Computed values

Q: What does r2SCAN+rVV10 give for layered hexagonal (held flat) GaN with Gd on 8.33% of the cation sites (clamped to the wurtzite phase's (0001) plane at 0% biaxial strain, one quasi-random Ga44Gd4N48 cell)?
A: The average QTAIM atomic charge of Ga is 1.68 e, the average QTAIM atomic charge of Gd is 1.91 e and the average QTAIM atomic charge of N is -1.70 e.

Task: estimate the r2SCAN+rVV10 result for rock-salt GaN co-doped with 8.33 at.% Mg and 8.33 at.% Si (cation basis) (stress-free, Ga₄₀Mg₄Si₄N₄₈ SQS supercell, one configuration).
Answer: average QTAIM atomic charge of Ga 1.76 e, average QTAIM atomic charge of Si 3.10 e, average QTAIM atomic charge of Mg 1.72 e and average QTAIM atomic charge of N -1.87 e

Q: What does r2SCAN+rVV10 give for cubic rocksalt (B1) GaN doped with zirconium on 6.25% of the cation sites, charge-balanced by vacancies on 2.08% of the cation sites (stress-free, Ga₄₄Zr₃N₄₈ SQS supercell, one configuration)?
A: The average QTAIM atomic charge of Ga is 1.75 e, the average QTAIM atomic charge of Zr is 2.40 e and the average QTAIM atomic charge of N is -1.75 e.

Q: What does r2SCAN+rVV10 give for layered hexagonal GaN (layers constrained to be planar) doped with 12.5% Ca on the cation sublattice and charge-compensated by 4.17% vacancies on the N sublattice (stress-free, Ga₄₂Ca₆N₄₆ SQS supercell, one configuration)?
A: The average QTAIM atomic charge of Ga is 1.66 e, the average QTAIM atomic charge of Ca is 1.40 e and the average QTAIM atomic charge of N is -1.70 e.